formula, space group, case, method, remark, migration barrier for O by vacancies along the easiest path [eV]
Mg3MoO6, R-3, "ion: O, by: vacancy, directions: 1", "r2SCAN (on a learned potential's structures, which DFT didn't relax again where its forces were small, with any size correction from that potential's own relaxations)", here with no correction for the supercell's size, 1.25
α-bismuth oxide, -, "ion: O, by: vacancy, directions: 1", "PBEsol (on a learned potential's structures, which DFT didn't relax again where its forces were small, with any size correction from that potential's own relaxations)", here with no correction for the supercell's size, 0.76
Bi2HgO4, P-1, "ion: O, by: vacancy, directions: 1", "r2SCAN+rVV10 (on a learned potential's structures, which DFT didn't relax again where its forces were small, with any size correction from that potential's own relaxations)", -, 0.13
NiO, Fm-3m, -, "r2SCAN (on a learned potential's structures, which DFT didn't relax again where its forces were small, with any size correction from that potential's own relaxations)", -, 2.98
CuMg4O5, I4/m, "ion: O, by: vacancy, directions: 1", "r2SCAN+U (on a learned potential's structures, which DFT didn't relax again where its forces were small, with any size correction from that potential's own relaxations)", here with no correction for the supercell's size, 3.08
ilmenite-type magnesium titanate, -, "ion: O, by: vacancy, directions: 1", "r2SCAN+U (on a learned potential's structures, which DFT didn't relax again where its forces were small, with any size correction from that potential's own relaxations)", -, 0.80
Sc6IrO12, R-3, -, "r2SCAN (on a learned potential's structures, which DFT didn't relax again where its forces were small, with any size correction from that potential's own relaxations)", here with no correction for the supercell's size, 1.07
TiV2O6, Cm, -, "r2SCAN+U (on a learned potential's structures, which DFT didn't relax again where its forces were small, with any size correction from that potential's own relaxations)", -, 1.12
CuMg15O16, I4/mmm, "ion: O, by: vacancy, directions: 1", "r2SCAN+U (on a learned potential's structures, which DFT didn't relax again where its forces were small, with any size correction from that potential's own relaxations)", -, 2.32
Sn9O14, P2/c, "ion: O, by: vacancy, directions: 1", "r2SCAN+rVV10 (on a learned potential's structures, which DFT didn't relax again where its forces were small, with any size correction from that potential's own relaxations)", here with no correction for the supercell's size, 0.34
Bi2GeO5, Cmc2_1, "ion: O, by: vacancy, directions: 1", "r2SCAN (on a learned potential's structures, which DFT didn't relax again where its forces were small, with any size correction from that potential's own relaxations)", -, 0.65
BiGaTeO6, P-31c, "ion: O, by: vacancy, directions: 1", "r2SCAN (on a learned potential's structures, which DFT didn't relax again where its forces were small, with any size correction from that potential's own relaxations)", here with no correction for the supercell's size, 1.75